First-principles data

Within DFT-PBEsol, NbSiSb (space group P4/nmm) is found to have a mean atomic volume of 17.9 Å³/atom.

Within N12, YGa3 (space group C2/m) is found to have an electronic DOS in a window of about ±0.4 eV centered on the Fermi energy of 0.335 states/eV per atom.

Ag7Cu (space group Cmmm) was studied in DFT (r2SCAN), where its calculated bandgap equals 0.00 eV.

In6P5As (space group Pm) was studied in DFT (r2SCAN), where its cell parameter a equals 7.272 Å, its b equals 4.202 Å and its length of lattice vector c equals 10.29 Å.

K3OBr(1 0 1) (space group P4/mbm) (film thickness 10.6 Å) was studied in AM05, where its VBM depth below vacuum equals 1.06 eV.

Within hybrid DFT (HSE06), TaVCo (space group P4/nbm) is found to have a ΔEf of 0.08 eV atom⁻¹.

Within DFT-PBEsol, Zr8C3N2 (space group C2/m) is found to have a Debye temperature from elastic constants of 519.1 K.

Ba3Au4(1 0 0) (space group Immm) (film thickness 10.9 Å) was studied in hybrid DFT (HSE06), where its calculated bandgap equals 0.00 eV.

Neutral S_Sb in Bi2Sb2S3 (space group R-3m) (28-atom supercell, referenced to the pure elements) was studied in PET-OMat-S+D3(BJ) (machine-learned potential), where its formation energy equals -0.31 eV.

Neutral v_Sb in ordered InP0.75Sb0.25 (space group R3m) (32-atom supercell, referenced to the pure elements) was studied in r2SCAN+D3(BJ) (remark: doubtful), where its formation energy equals 1.80 eV.

Within DFT-PBEsol, Ag_Cu (site 1 of 3) in Ca3Cu4 (space group R-3) (substitution level 1/16) is found to have an electronic DOS in a window of about ±0.4 eV centered on the Fermi energy of 0.471 states/eV per atom.

Within MS1, Ti substituting for V in Ni3V2O8 (space group Cmce) (1 in 4) is found to have a net spin magnetic moment per cell of 11 Bohr magnetons and a maximum site-projected spin moment of 1.636 Bohr magnetons.

P substituting for As (site 3 of 3) in In2Al2As3Sb (space group Pmm2) (1 in 12) was studied in hybrid DFT (HSE06), where its calculated largest gap near EF equals 1.052 eV and its calculated energy gap between occupied and unoccupied states equals 1.052 eV.

Within r2SCAN+D3(BJ), In6TeS2Se3 (space group Cm) is found to have a CBM effective mass of 0.14 mₑ.

Neutral Te_Se in a sheet of Te2As2Se (60-atom supercell, referenced to the pure elements) was studied in DFT (LDA), where its formation energy equals 0.45 eV.

Within DFT-PBEsol, AmP (space group Fm-3m) is found to have a C44 of 32.02 GPa, a maximum site-projected spin moment of 5.737 Bohr magnetons, a Poisson's ratio (Hill) of 0.241, a longitudinal sound speed in the polycrystalline material of 3.884 km/s, a S-wave velocity of the polycrystalline material of 2.268 km/s and a Debye temperature from elastic constants of 266.0 K.

Within DFT (LDA), neutral P_S in Cs3PS3 (space group R3m) (28-atom host supercell) is found to have a calculated energy gap between occupied and unoccupied states of 0.410 eV.

Mg4GaSn (space group P4/mmm) was studied in r2SCAN+D3(BJ), where its electronic DOS in a window of about ±0.4 eV centered on the Fermi energy equals 0.325 states/eV per atom.

Within DFT (r2SCAN), neutral v_Mn in Mn2AlSi (space group P4/mmm) (32-atom host supercell) (remark: doubtful) is found to have an electronic DOS in a window of about ±0.4 eV centered on the Fermi energy of 0.521 states/eV per atom and a spin polarization near the Fermi level of -54.38 %.

Within DFT-PBEsol, neutral v_Mn (site 2 of 2) in Mn3CuAl4 (space group P4/mmm) (32-atom supercell, referenced to the pure elements) is found to have a formation energy of 1.04 eV.

NiAlNO(1 0 1) (space group P4/nmm) (film thickness 12.5 Å) was studied in DFT-PBEsol, where its workfunction equals 4.17 eV.

Within DFT-PBEsol, Te_Ni (site 2 of 2) in La4Ni3O8 (space group I4/mmm) (substitution level 1/6) (remark: doubtful) is found to have an electronic DOS in a window of about ±0.4 eV centered on the Fermi energy of 0.222 states/eV per atom, a spin polarization near the Fermi level of -16.68 %, a net spin magnetic moment per cell of 0.669 Bohr magnetons and a maximum site-projected spin moment of 0.683 Bohr magnetons.

TaRuSi(0 1 0) (space group P2_1/m) (film thickness 5.6 Å) was studied in DFT-PBEsol, where its surface formation energy equals 3.05 J/m2.

LaIrSbO (space group P4/nmm) was studied in DFT (r2SCAN), where its cell parameter a equals 4.221 Å, its length of lattice vector c equals 9.022 Å, its density ρ equals 9.686 g/cm^3, its ⟨dNN⟩ equals 2.505 Å and its shortest interatomic contact equals 2.406 Å.